Computed values

compound & symmetry & system & measured & theory & remark & result \\
\hline
TiCoNi2 & Cmcm & - & - & r²SCAN & - & volume 11.4 A^3/atom \\
Na3RhH6 & P21/c & - & - & r²SCAN & - & first-step weight loss due to H2 release 3.40 % \\
monoclinic ordered CoI0.75Br2.25 & C2 & ISPIN = 1 & - & r²SCAN+rVV10 & - & volumetric mass density 5.41 g/cm^3; crystal binding energy relative to isolated atoms 2.73 eV per atom \\
hexagonal KCuTe & P63/mmc & - & - & r²SCAN+rVV10 & - & calculated min. direct gap 1.12 eV \\
monoclinic KAlTe2 & P21/c & - & - & r²SCAN+rVV10 & - & magnetization M 0.00 μB per atom \\
monoclinic NaGa2H7 & C2 & - & - & r²SCAN & - & formation energy -0.05 eV per atom \\
orthorhombic LiTlPo & Pnma & - & - & r²SCAN+rVV10 & - & modulus of rigidity (G) 12 GPa; E-modulus 30.9 GPa \\
Ag2PbSiS4 & I-42m & - & Ag2PbSiS4 (orthorhombic): band gap 1.87 eV & HSE06 & - & calculated energy gap 1.47 eV \\
melilite-type Ba2ZnGe2OS6 & - & - & - & r²SCAN & - & magnetization M 0.00 μB per atom \\
HfIr & Cmcm & - & - & PBE & - & magnetization M 0.00 μB per atom \\
CsKTeI4 & P-1 & - & - & r²SCAN & - & decomposition energy ΔE_d (compound minus competing phases) 51 meV/atom \\
orthorhombic BaPb2(PF6)F5 & Cmmm & - & - & r²SCAN+rVV10 & - & volume 14.2 A^3/atom \\
spinel ZnMn2O4 & - & - & band gap 1.7 eV (spinel, p-type) & PBE & - & calculated energy gap 0.93 eV \\
monoclinic Cs5Na4Ce3F18 & P21 & - & - & r²SCAN+U & the magnetic order is undecided & largest local moment 0.93 Bohr magnetons; saturation magnetisation μ_0M_s 0.06 T \\
Zr2Ta2Os7Ga3 & R-3m & - & - & r²SCAN & - & modulus of rigidity (G) 114 GPa; E-modulus 298 GPa \\
KPbIO6 & P312 & - & - & r²SCAN & - & volume 16.8 A^3/atom \\
LaRu3As2 & P6/mmm & - & - & r²SCAN & - & magnetization M 0.00 μB per atom \\
VRe5B3 & C222 & no spin & - & r²SCAN & - & formation energy -0.37 eV per atom \\
orthorhombic Na2ZnO2 & Ibam & compare: structure & - & PBEsol against the same structure & - & PBEsol total energy minus that of the lower structure in the attempt's report 25 meV/atom \\
triclinic Ca(OH)2·3H2O & P1 & - & - & r²SCAN+D3 & - & volume 7.6 A^3/atom \\
monoclinic Y7Te8I5 & Cm & - & - & r²SCAN+rVV10 & - & formation energy -1.61 eV per atom \\
monoclinic Na3Nb3O6(BO3)2 & Cc & - & - & DD-r²SCANH with spin-orbit coupling & - & minimum direct energy gap less the fundamental gap with the dielectric-dependent hybrid DD-r²SCANH 0.02 eV \\
rhombohedral Mg3CoO4 & R-3m & - & - & r²SCAN+U & - & volume 9.4 A^3/atom \\
UO2(OH)2·H2O & Ama2 & - & - & r²SCAN+rVV10 & - & volume 12.9 A^3/atom \\
LaPt2Si2 & P4/nmm & - & - & r²SCAN & - & volumetric mass density 10.63 g/cm^3; DOS at the Fermi level 0.51 per eV per atom \\
Ta2Co3OsBe2 & Pn-3m & - & - & r²SCAN & - & volumetric mass density 12.44 g/cm^3; crystal binding energy relative to isolated atoms 5.94 eV per atom; DOS at the Fermi level 0.27 per eV per atom \\
orthorhombic Ca2RuCu & Amm2 & - & - & r²SCAN & - & magnetization M 0.00 μB per atom \\
Ge4P3H7 & R3 & - & - & HSE06 with spin-orbit coupling & - & minimum direct gap minus fundamental gap from HSE06 with spin-orbit coupling 0.24 eV; HSE06 band gap reduction due to spin-orbit coupling 0.04 eV \\
Sc2GeF8 & Cc & - & - & r²SCAN+rVV10 & - & modulus of rigidity (G) 23 GPa; E-modulus 55 GPa \\
Ag2CuO4 & P4/m & - & - & r²SCAN & - & magnetization M 0.00 μB per atom \\
SrZn2As2 & P-3m1 & - & - & r²SCAN & - & formation energy -0.81 eV per atom \\
monoclinic CuMn2F6 & P21/c & - & - & r²SCAN+U & - & K_0 92 GPa \\